Simulation summary

GaCr2N MAX phase, double counting: fixed, bands: pbesol, kelvin: 600 | PBEsol+DMFT at 600 K with a fixed double counting, paramagnetic | paramagnet's gap by DMFT 0.0 eV | lasting local moment by DMFT 2.05 μB | instantaneous local moment by DMFT 2.74 μB
Ru6VTi2Ge3 in I4/mmm, double counting: fixed, bands: r2scan, kelvin: 600 | r2SCAN+DMFT at 600 K with a fixed double counting, paramagnetic | paramagnet's gap by DMFT 0.0 eV | paramagnet's largest lasting local moment along one axis by DMFT 0.91 μB | largest instantaneous local moment along one axis by DMFT 1.92 μB
Al7NiCu6Te14 in P-4m2, double counting: fixed, bands: pbesol, kelvin: 600 | PBEsol+DMFT at 600 K with a fixed double counting, paramagnetic | paramagnet's gap by DMFT 0.7 eV | paramagnet's largest lasting local moment along one axis by DMFT 0.90 μB | largest instantaneous local moment along one axis by DMFT 1.02 μB
CoMnP2 in Pmn21, u: 7.3, j: 0.88, double counting: fixed, bands: r2scan, kelvin: 600 | r2SCAN+DMFT at 600 K with U = 7.3 eV, J = 0.88 eV and a fixed double counting, paramagnetic | paramagnet's gap by DMFT 0.0 eV | paramagnet's largest lasting local moment along one axis by DMFT 0.62 μB | largest instantaneous local moment along one axis by DMFT 2.00 μB
PtFeSi2 in Pmc21, double counting: fixed, bands: pbesol, kelvin: 600 | PBEsol+DMFT at 600 K with a fixed double counting, paramagnetic | paramagnet's gap by DMFT 0.0 eV | paramagnet's largest lasting local moment along one axis by DMFT 0.30 μB | largest instantaneous local moment along one axis by DMFT 1.65 μB
Ru13Cr3Si16 in R3, double counting: fixed, bands: pbesol, kelvin: 600 | PBEsol+DMFT at 600 K with a fixed double counting, paramagnetic | paramagnet's gap by DMFT 0.0 eV | lasting local moment by DMFT 1.64 μB | instantaneous local moment by DMFT 2.43 μB
Ti6Al2N in I4/mmm | PBEsol+DMFT at 600 K with a fixed double counting, paramagnetic | paramagnet's gap by DMFT 0.0 eV | mass enhancement by DMFT 1.30 | electronic heat capacity coefficient γ by DMFT, per formula unit 32.9 mJ/(mol K²) | largest instantaneous local moment along one axis by DMFT 1.64 μB | paramagnet's largest lasting local moment along one axis by DMFT 0.20 μB
SrLaFeTiSiN3 in P4/nmm, double counting: fixed, bands: pbesol, kelvin: 600 | PBEsol+DMFT at 600 K with a fixed double counting, paramagnetic | paramagnet's gap by DMFT 0.0 eV | mass enhancement by DMFT 1.65 | electronic heat capacity coefficient γ by DMFT, per formula unit 9.5 mJ/(mol K²) | paramagnet's largest lasting local moment along one axis by DMFT 0.62 μB | largest instantaneous local moment along one axis by DMFT 1.81 μB
GaMn2N in P63/mmc, double counting: following, bands: r2scan, kelvin: 600 | r2SCAN+DMFT at 600 K, paramagnetic | paramagnet's gap by DMFT 0.0 eV | lasting local moment by DMFT 2.85 μB | instantaneous local moment by DMFT 3.25 μB
Fe8V2ZrSc4 in I41/a, double counting: fixed, bands: pbesol, kelvin: 600 | PBEsol+DMFT at 600 K with a fixed double counting, paramagnetic | paramagnet's gap by DMFT 0.0 eV | mass enhancement by DMFT 1.92 | electronic heat capacity coefficient γ by DMFT, per formula unit 112.8 mJ/(mol K²) | paramagnet's largest lasting local moment along one axis by DMFT 0.89 μB | largest instantaneous local moment along one axis by DMFT 2.03 μB